Simulation summary

With GAM, we obtain for Cu6InSn (space group P-6m2, hexagonal) a ΔH_f of -0.08 eV atom⁻¹.

Calculations on HgZn3OTe3 (space group R3m) with GGA-PBEsol yield a ΔH_f of -0.32 eV atom⁻¹.

With HSE, we obtain for Ag2K2Se4Ti (space group C222, orthorhombic) a theoretical band gap E_g of 2.11 eV.

With HSE, we obtain for Ag2HgGeS4 (space group I-42m) (-2% biaxial strain in the (001) plane) a lowest optical-branch frequency at the BZ center (negative for an imaginary mode) of 29.46 cm-1.